First-principles data

According to DFT-LDA, the perovskite modification of CaTiO3 ((110) film clamped to the lattice of SrRuO3, space group Pna21, pseudocubic axes a ≤ b) (remark: not checked against measurements) has a mean polar displacement of Ti along a of 0.000 Å, a mean polar displacement of Ti along b of 0.000 Å and a mean polar displacement of Ti along c of 0.098 Å. At the transition-state theory on ωB97M-V//r2SCAN+rVV10 with a CCSD(T) cluster correction level, the reaction H* + H* → H2(g) (recombinative desorption; both atoms leave one Ge atom) with both atoms from the first of two neighbouring top atoms that aren't dimerised (GeH-H and GeH-H) on H-covered Si(001)-2×1, with its top layer of Ge (2.36 nm² cell) (remark: r2SCAN+rVV10 missed its lab check on barriers) shows a log10 of the rate constant of crossing the barrier in s⁻¹ (400 °C) of 0.7, a log10 of the rate constant of crossing the barrier in s⁻¹ (600 °C) of 3.7, a log10 of the rate constant of crossing the barrier in s⁻¹ (800 °C) of 5.6 and a log10 of the rate constant of crossing the barrier in s⁻¹ (1000 °C) of 6.9. According to RPBE on rescaled r2SCAN geometries, an unsupported nanowire of diameter 1.21 nm with its axis along [100], made of TiSi2 (titanium disilicide) (space group Fddd, orthorhombic) (a < b < c setting, 39 atoms per wire unit cell, composition Ti13Si26, T = 300 K, transport along the wire axis) (remark: not checked against measurements; partly reconstructed from the ideal cut) has a ballistic conductance (Fermi level shifted by -0.2 eV) of 6.08 G₀, a ballistic conductance (Fermi level shifted by -0.1 eV) of 6.25 G₀, a ballistic conductance (Fermi level shifted by +0.1 eV) of 4.69 G₀ and a ballistic conductance (Fermi level shifted by +0.2 eV) of 4.96 G₀. At the PBEsol on rescaled r2SCAN geometries (VASP) level, P substituting for As at an intrinsic stacking fault (ISF) on (111) in GaAs (gallium arsenide) (space group F-43m, cubic) (in the q = 0 charge state) (remark: not checked against measurements) shows a segregation energy (on the site nearest the fault plane, negative if bound) of 0.006 eV and a segregation energy (on the lowest site near the fault, negative if bound) of 0.000 eV.